DFT results

PBEsol on r2SCAN geometries gives P_Ti in a-TiB2 (mean over sites) (remark: not checked against measurements; a learned potential made the glass; some hops end in hardly any well; some hops differ from the host atom's; only 2 sites gave a value; sites were chosen for an easy hop of the host's atom) an activation energy offset from titanium self-diffusion by vacancy hopping (migration energy difference minus vacancy binding energy) of -1.27 eV.